Calculated properties

## unmodified aluminum (111), ordered monolayer of the thiol C11H22S (R-SH → RS* + ½ H2, R = undec-10-enyl), grafting density 4.15 molecules/nm², 2 per simulation cell
BEEF-vdW on rev-vdW-DF2 geometries results
remark: not checked against measurements
work function of the uncoated surface: 4.27 eV